Calculated properties

Sc2MnRu3 in P-3m1 by mBEEF (remark: doubtful: it includes the strain energy of another functional's geometry) -> enthalpy of formation -0.36 eV/atom
RhCuF6 in Cm by r²SCAN (remark: doubtful: it includes the strain energy of another functional's geometry) -> E_rel (reference: C2/m ordering, 100% unlike pairs) 28.41 meV/atom
BiSeI (bismuth selenoiodide) in P21/m, (100) plane strained biaxially by -0.5% by r²SCAN+D3(BJ) -> harmonic average of the effective mass of holes over crystal directions 2.250 m0, E_strained − E_unstrained 0.241 meV/atom, mean in-plane stress σ_∥ (positive = tensile) -0.204 GPa
Pb2HgSnTe4 in P2/m by GGA-PBEsol -> volume per atom 31.2 Å³ per atom
half-Heusler ErNiSb in F-43m by HSE -> net magnetic moment μ 1.00 μB/atom
Nb6Fe7 mu phase by r²SCAN+rVV10 -> net magnetic moment μ 1.10 μB/atom
PdGe2 in Cmce by GGA-PBEsol -> volume per atom 17.1 Å³ per atom
hexagonal tantalum disilicide by LDA (VWN) -> density of electronic states g(E) within roughly 0.2 eV on either side of the Fermi level 0.357 states/eV per atom
CrSb2O6 in P42/mnm by GGA-PBEsol -> net magnetic moment μ 0.31 μB/atom
YRuIr in Imma by PBEsol+DMFT -> highest long-lived on-site d-electron moment in the paramagnetic (PM) phase 0.189 μ_B, max. instantaneous d moment 1.565 μ_B, quasiparticle mass enhancement 1/Z 1.139
ordered Mo0.5W0.5O3 in P4mm, uniaxially strained by -2.4% along [110] by GGA-PBEsol (remark: doubtful) -> m_e* 0.33 m0
SNF3 in Pnma, under 4 GPa by v2-sregTM -> m_e* 0.71 m0
Mg3Hg3Se5Te in P3m1 by HSE -> theoretical direct band gap 0.329 eV
SrPdFeSb2 in F222 by r²SCAN -> net magnetic moment μ 0.00 μB/atom
Zr2PbC MAX phase by r²SCAN+SOC -> volume per atom 18.6 Å³ per atom
NaLa2Se3 in P-3m1 by r²SCAN -> mass density 5.246 g cm⁻³, avg. NN distance r_NN 3.026 angstrom, lattice parameter a 4.320 angstrom, c-axis lattice parameter 10.53 angstrom, ⟨d_NN⟩ (Na site, 6-fold coordination) 3.069 angstrom
AgAlSnTe4 in I-4 by r²SCAN -> m_e* 0.40 m0
ordered In1.5Al1.5As2Bi in Cm by PET-OMAD-S (machine-learned potential) -> incompressibility 50 GPa
CI3F in Pnma by r²SCAN+D3(BJ) -> enthalpy of formation -0.27 eV/atom
CoAsO4 in P2/m by rev-vdW-DF2 -> m_e* 1.04 m0
Ca2Ni2O5 in P4/mmm, (110) plane strained biaxially by +1.2% by r²SCAN -> strain perpendicular to the (110) plane -0.663 %
BaAlCuTe2Se in Cmc21, fixed BaScCuTe2Se cell by HSE -> theoretical direct band gap 0.382 eV
AgLuTe2 in R-3m by HSE -> m_e* 0.26 m0
CaMgGe in P-62m, uniaxially strained by +1.6% along [0001] by r²SCAN -> lattice parameter a 7.285 angstrom, c-axis lattice parameter 4.548 angstrom, mass density 3.265 g cm⁻³, avg. NN distance r_NN 2.892 angstrom, min. Mg–1NN distance 2.771 angstrom, longest Mg bond length in the first coordination shell 3.520 angstrom
ordered Zn0.2Cd0.2Hg0.6S0.4Te0.6 in Pm, (001) plane strained biaxially by +0.5% by r²SCAN -> E_strained − E_unstrained 0.319 meV/atom, mean in-plane stress σ_∥ (positive = tensile) 0.397 GPa
RbFeCl3 in Pm-3m by GGA-PBEsol -> v_t (polycrystal) 2.453 km s⁻¹, Debye temperature derived from elastic moduli 286.8 K
Ge2Pb7C3 in Cm by r²SCAN+rVV10 (remark: doubtful: it includes the strain energy of another functional's geometry) -> enthalpy of formation 0.74 eV/atom
MoCu3RuNi3 in Pmm2 by GGA-PBEsol -> density of electronic states g(E) within roughly 0.4 eV on either side of the Fermi level 1.119 states/eV per atom
Xe (xenon) in P63/mmc by HSE06+BSE -> electron–hole binding energy of the lowest direct excitonic state 1.509 eV, lowest bright exciton energy 5.873 eV, n(589 nm) with excitonic effects 1.576 [experiment: Xe (solid, Fm-3m): exciton binding energy = 1 eV (single crystal, n=1 Frenkel exciton), refractive index = 1.485 (at 589 nm, 80 K)]
Fe (iron) in Fm-3m, applied [001]–[110] shear of +1.2% by GGA-PBEsol -> density of electronic states g(E) within roughly 0.2 eV on either side of the Fermi level 1.590 states/eV per atom, average band velocity magnitude at E_F 3.837 10⁵ m/s, spin polarization ratio near the Fermi energy -8.73 %, largest local spin magnetic moment μ_spin 0.480 μ_B, E_strained − E_unstrained 1.548 meV/atom, shearing stress (τ) 3.234 GPa [experiment: unstrained Fe (γ (fcc), Fm-3m): ordered moment = 0.7 μB (for Fe, approximate, metastable γ-Fe at low temperature)]
COTe in R3m by HSE06+D3 -> volume per atom 30.2 Å³ per atom
Cu2CdSnSeTe3 in Cm, -1% uniaxial strain along [100] by GGA-PBEsol -> density of electronic states g(E) within roughly 0.2 eV on either side of the Fermi level 0.065 states/eV per atom, E_strained − E_unstrained 0.501 meV/atom, uniaxial stress σ (positive in tension) -0.553 GPa